Q: What does DFT (PBEsol) give for ScNi5Al4 [P4/mmm, tetragonal]?
A: The second-order elastic constant C33 is 218.7 GPa, the second-order elastic constant C44 is 99.95 GPa and the ν_VRH is 0.328.

Task: estimate the PET-OMat-S+D3(BJ) (machine-learned potential) result for GeSSe [P21/c, monoclinic].
Answer: arithmetic mean of the Voigt and Reuss shear moduli 9.88 GPa, polycrystalline Young's modulus (Hill) 25.03 GPa and ν_VRH 0.267

Task: estimate the HSE06 hybrid DFT result for a (010)-oriented Ta2Ni5 surface [Ibam, orthorhombic] (t_film = 10.9 Å) (remark: doubtful: it includes the strain energy of another functional's geometry).
Answer: γ_surf 2.44 J/m^2

Task: estimate the SCAN result for ordered AlP0.5Sb0.5 [Pmn21, orthorhombic] (remark: doubtful: it includes the strain energy of another functional's geometry).
Answer: enthalpy of formation -0.42 eV atom⁻¹

Q: What does DFT (PBEsol) give for the (11-20) surface of In3AlAs2Sb2 [P3m1] (4.4 Å film)?
A: The ionization potential is 5.27 eV.

Q: What does PET-OMat-S (machine-learned potential) give for ZrTiCoNiGe2 [Pm, monoclinic]?
A: The enthalpy of formation is -0.68 eV atom⁻¹.

Q: What does PET-OMat-S (machine-learned potential) give for the neutral aluminum self-interstitial in In3Al4P4Sb3 [R3m, rhombohedral] (supercell size: 42 atoms, reference: pure elements)?
A: The E_form is 0.50 eV.

Task: estimate the TASK result for a neutral Mg vacancy in a sheet of Mg2SeI2 (35-atom cell).
Answer: calculated largest gap near EF 4.768 eV and calculated HOMO-LUMO gap 0.000 eV

Q: What does r2SCAN meta-GGA give for the (100) surface of IrB [Cmcm] (4.0 Å film)?
A: The ⟨dNN⟩ is 2.064 Å, the separation of the film's two opposite outermost atomic planes is 1.934 Å and the minimum interatomic distance is 2.064 Å.

Q: What does GFN1-xTB (tight binding) give for phosphorus incorporated on the silicon sublattice (site 8 of 8) in Si4CGe3 [Pmm2, orthorhombic] (dopant: P, 6.25%)?
A: The density of electronic states g(E) within roughly 0.4 eV on either side of the Fermi level is 0.236 states/eV per atom.

Q: What does rVV10 give for hafnium incorporated on the tantalum sublattice in 2H-TaSe2 (1 out of 8) (remark: doubtful: the cells may differ in a second way, such as a distortion that only some of them made, so their differences needn't come from the stated change)?
A: The density of electronic states g(E) within roughly 0.4 eV on either side of the Fermi level is 0.625 states/eV per atom.

Q: What does r2SCAN meta-GGA give for CsLuTe2 [P63/mmc, hexagonal]?
A: The length of lattice vector a is 4.461 Å and the lattice parameter c is 17.77 Å.